Calculated properties

r²SCAN+D3(BJ)-ATM gives Mo7WN8 (C2/m) a mean density of states in a window of roughly ±0.4 eV centred on E$_{F}$ of 0.367 states/eV per atom.
DFT-PBEsol gives Pt substituting for Ir in Ir2NiGa (Fm-3m) (1 in 16) a mean density of states in a window of roughly ±0.4 eV centred on E$_{F}$ of 1.016 states/eV per atom, a spin polarization around the Fermi energy of -20.26 %, a net magnetic moment of the simulation cell (spin only) of 10.68 μ_B and a largest atomic spin magnetic moment of 0.722 μ_B.
AM05 predicts that neutral Ag on the Pt site in Pt$_{2}$AgSn$_{4}$ (R$\bar{3}$m, no. 166) (supercell of 28 atoms) has a mean density of states in a window of roughly ±0.4 eV centred on E$_{F}$ of 0.364 states/eV per atom.
DFT-r2SCAN predicts that a W atom occupying a Ti lattice site in L12 titanium trialuminide (12.5% W doping) has a mean density of states in a window of roughly ±0.4 eV centred on E$_{F}$ of 0.545 states/eV per atom.